Simulation summary

tetragonal CsK2TeF (#123) by r2SCAN+rVV10 shifted to the HSE06 gap -> onset of direct absorption at 1 per μm 3.04 eV, theoretical onset above band gap 0.16 eV, onset of direct absorption at 10 per μm 3.63 eV, direct absorption at 589 nm 0.00 per μm, efficiency of an ideal solar cell 0.5 μm thick by direct absorption 4.4 %
monoclinic RbCa2NpBr8 (#10) by r2SCAN+rVV10 shifted to the HSE06 gap -> onset of direct absorption at 1 per μm 4.88 eV, theoretical onset above band gap 1.12 eV, onset of direct absorption at 10 per μm 5.10 eV, direct absorption at 589 nm 0.00 per μm, efficiency of an ideal solar cell 0.5 μm thick by direct absorption 0.0 %
monoclinic Rb5GdCr4O16 (#10) by r2SCAN shifted to the HSE06 gap -> onset of direct absorption at 1 per μm 4.03 eV, theoretical onset above band gap 0.16 eV, onset of direct absorption at 10 per μm 4.57 eV, direct absorption at 589 nm 0.00 per μm, efficiency of an ideal solar cell 0.5 μm thick by direct absorption 0.0 %
monoclinic C7H6CdN4S2 (#14) by r2SCAN+rVV10 shifted to the HSE06 gap -> onset of direct absorption at 1 per μm 3.71 eV, theoretical onset above band gap 0.04 eV, onset of direct absorption at 10 per μm 3.98 eV, direct absorption at 589 nm 0.00 per μm, efficiency of an ideal solar cell 0.5 μm thick by direct absorption 0.5 %
orthorhombic ZrO2 (zirconia) (#61) by r2SCAN shifted to the HSE06 gap -> onset of direct absorption at 1 per μm 5.90 eV, theoretical onset above band gap 0.47 eV, onset of direct absorption at 10 per μm 6.16 eV, direct absorption at 589 nm 0.00 per μm, efficiency of an ideal solar cell 0.5 μm thick by direct absorption 0.0 %
triclinic C10H20CuN2O4 (#1) by r2SCAN+rVV10 shifted to the HSE06 gap -> onset of direct absorption at 1 per μm 5.26 eV, theoretical onset above band gap 1.17 eV, onset of direct absorption at 10 per μm 5.50 eV, direct absorption at 589 nm 0.00 per μm, efficiency of an ideal solar cell 0.5 μm thick by direct absorption 0.0 %
rhombohedral NaPb2InCl6 (#146) by r2SCAN shifted to the HSE06 gap+SOC -> onset of direct absorption at 1 per μm 2.99 eV, theoretical onset above band gap 0.15 eV, onset of direct absorption at 10 per μm 3.85 eV, direct absorption at 589 nm 0.00 per μm, efficiency of an ideal solar cell 0.5 μm thick by direct absorption 4.4 %
monoclinic C16H13Br2NO (#11) by r2SCAN+rVV10 shifted to the HSE06 gap -> onset of direct absorption at 1 per μm 3.02 eV, theoretical onset above band gap 0.08 eV, onset of direct absorption at 10 per μm 3.17 eV, direct absorption at 589 nm 0.00 per μm, efficiency of an ideal solar cell 0.5 μm thick by direct absorption 4.3 %
tetragonal Sr5ZrTi4O15 (#123) by r2SCAN shifted to the HSE06 gap -> onset of direct absorption at 1 per μm 3.82 eV, theoretical onset above band gap 0.51 eV, onset of direct absorption at 10 per μm 4.17 eV, direct absorption at 589 nm 0.00 per μm, efficiency of an ideal solar cell 0.5 μm thick by direct absorption 0.2 %
monoclinic K2FeCl2F2 (#12) by r2SCAN+U shifted to the HSE06 gap -> onset of direct absorption at 1 per μm 4.75 eV, theoretical onset above band gap 0.50 eV, onset of direct absorption at 10 per μm 6.58 eV, direct absorption at 589 nm 0.00 per μm, efficiency of an ideal solar cell 0.5 μm thick by direct absorption 0.0 %
tetragonal Rb2RaTa2O7 (#139) by r2SCAN shifted to the HSE06 gap -> onset of direct absorption at 1 per μm 4.68 eV, theoretical onset above band gap 1.18 eV, onset of direct absorption at 10 per μm 4.77 eV, direct absorption at 589 nm 0.00 per μm, efficiency of an ideal solar cell 0.5 μm thick by direct absorption 0.1 %
monoclinic C20H14Br2 (#14) by r2SCAN+rVV10 shifted to the HSE06 gap -> onset of direct absorption at 1 per μm 3.12 eV, theoretical onset above band gap 0.01 eV, onset of direct absorption at 10 per μm 3.14 eV, direct absorption at 589 nm 0.00 per μm, efficiency of an ideal solar cell 0.5 μm thick by direct absorption 3.2 %
C6H10NO5P (P-1) by r2SCAN+rVV10 shifted to the HSE06 gap -> onset of direct absorption at 1 per μm 4.95 eV, theoretical onset above band gap 0.10 eV, onset of direct absorption at 10 per μm 5.27 eV, direct absorption at 589 nm 0.00 per μm, efficiency of an ideal solar cell 0.5 μm thick by direct absorption 0.0 %
monoclinic C6H11NO3 (#4) by r2SCAN+rVV10 shifted to the HSE06 gap -> onset of direct absorption at 1 per μm 7.03 eV, theoretical onset above band gap 0.09 eV, onset of direct absorption at 10 per μm 7.52 eV, direct absorption at 589 nm 0.00 per μm, efficiency of an ideal solar cell 0.5 μm thick by direct absorption 0.0 %
orthorhombic Na2PbNpF8 (#47) by r2SCAN shifted to the HSE06 gap -> onset of direct absorption at 1 per μm 3.45 eV, theoretical onset above band gap 0.20 eV, onset of direct absorption at 10 per μm 7.20 eV, direct absorption at 589 nm 0.00 per μm, efficiency of an ideal solar cell 0.5 μm thick by direct absorption 1.0 %
monoclinic GaP2O6F (#15) by r2SCAN shifted to the HSE06 gap -> onset of direct absorption at 1 per μm 7.66 eV, theoretical onset above band gap 0.75 eV, onset of direct absorption at 10 per μm 8.25 eV, direct absorption at 589 nm 0.00 per μm, efficiency of an ideal solar cell 0.5 μm thick by direct absorption 0.0 %
monoclinic NaGdGe2O6 (#15) by r2SCAN shifted to the HSE06 gap -> onset of direct absorption at 1 per μm 5.57 eV, theoretical onset above band gap 0.21 eV, onset of direct absorption at 10 per μm 6.50 eV, direct absorption at 589 nm 0.00 per μm, efficiency of an ideal solar cell 0.5 μm thick by direct absorption 0.0 %
orthorhombic CsNiFeF6 (#74) by r2SCAN+U shifted to the HSE06 gap -> onset of direct absorption at 1 per μm 3.76 eV, theoretical onset above band gap 0.35 eV, onset of direct absorption at 10 per μm 5.86 eV, direct absorption at 589 nm 0.00 per μm, efficiency of an ideal solar cell 0.5 μm thick by direct absorption 0.5 %
monoclinic Li2Ti2O5 (lithium dititanate) (#12) by r2SCAN shifted to the HSE06 gap -> onset of direct absorption at 1 per μm 5.08 eV, theoretical onset above band gap 0.04 eV, onset of direct absorption at 10 per μm 5.36 eV, direct absorption at 589 nm 0.00 per μm, efficiency of an ideal solar cell 0.5 μm thick by direct absorption 0.0 %
CsTl2SrCl5 (Immm) by r2SCAN shifted to the HSE06 gap+SOC -> onset of direct absorption at 1 per μm 4.65 eV, theoretical onset above band gap 0.01 eV, onset of direct absorption at 10 per μm 4.89 eV, direct absorption at 589 nm 0.00 per μm, efficiency of an ideal solar cell 0.5 μm thick by direct absorption 0.0 %
BS2 (P21/c) by r2SCAN+rVV10 shifted to the HSE06 gap -> onset of direct absorption at 1 per μm 3.41 eV, theoretical onset above band gap 0.14 eV, onset of direct absorption at 10 per μm 3.64 eV, direct absorption at 589 nm 0.00 per μm, efficiency of an ideal solar cell 0.5 μm thick by direct absorption 1.6 %
triclinic C13H16O4 (#2) by r2SCAN+rVV10 shifted to the HSE06 gap -> onset of direct absorption at 1 per μm 3.73 eV, theoretical onset above band gap 0.02 eV, onset of direct absorption at 10 per μm 3.77 eV, direct absorption at 589 nm 0.00 per μm, efficiency of an ideal solar cell 0.5 μm thick by direct absorption 0.5 %
monoclinic Rb3Ca2NpO6 (#12) by r2SCAN shifted to the HSE06 gap -> onset of direct absorption at 1 per μm 3.39 eV, theoretical onset above band gap 0.32 eV, onset of direct absorption at 10 per μm 5.50 eV, direct absorption at 589 nm 0.00 per μm, efficiency of an ideal solar cell 0.5 μm thick by direct absorption 1.0 %
monoclinic Na2CuP4O12 (#15) by r2SCAN shifted to the HSE06 gap -> onset of direct absorption at 1 per μm 4.75 eV, theoretical onset above band gap 0.07 eV, onset of direct absorption at 10 per μm 6.13 eV, direct absorption at 589 nm 0.00 per μm, efficiency of an ideal solar cell 0.5 μm thick by direct absorption 0.0 %